Calculations on Tl3Ca2PaS6 (C2/m, no. 12) with r2SCAN+rVV10 yield an electron effective mass m_e* at 17° from a of 26 mₑ, an electron effective mass along b of 28 mₑ and an electron effective mass in a direction tilted 17 degrees from the perpendicular to the ab plane of 33 mₑ. Calculations on Rb2ZnPt2O6 (C2/m, no. 12) with r²SCAN yield an effective electron mass at 16° to the [10−1] direction of 1.1 mₑ, an electron effective mass along b of 1.5 mₑ and an effective electron mass at 5° to the [101] direction of 6.3 mₑ.